Computed values

Formula  Space group  Case  Theory  Result
MoWSe<sub>4</sub>  No. 187  (0001) biaxial strain, ε = -0.75%  PBE+D3(BJ)  lattice constant a 3.255 Å; lattice constant c 12.80 Å; density 8.425 g/cm³; mean distance to the nearest neighbour 2.527 Å; shortest distance from Se to its first shell of neighbours 2.523 Å; longest distance from Se to its first shell of neighbours 2.532 Å
Sn<sub>3</sub>CuAu<sub>2</sub>  No. 164  +1.5% axial strain in the [0001] direction  DFT-PBEsol  lattice constant a 4.249 Å; lattice constant c 16.28 Å; density 10.62 g/cm³; mean distance to the nearest neighbour 2.718 Å; shortest distance from Au to its first shell of neighbours 2.627 Å; mean transverse strain -0.445 %
Mn<sub>2</sub>STe  No. 11  -2.4% axial strain in the [001] direction  DFT-PBE  lattice constant a 6.703 Å; lattice constant b 3.841 Å; lattice constant c 6.562 Å; density 5.627 g/cm³; mean distance to the nearest neighbour 2.622 Å; shortest distance from Mn to its first shell of neighbours 2.555 Å
Ni<sub>3</sub>Co<sub>3</sub>FeMn  No. 166  -  DFT-PBEsol  lattice constant a 4.926 Å; lattice constant c 12.18 Å; density 9.021 g/cm³; mean distance to the nearest neighbour 2.463 Å; shortest distance from Co to its first shell of neighbours 2.463 Å; longest distance from Co to its first shell of neighbours 2.479 Å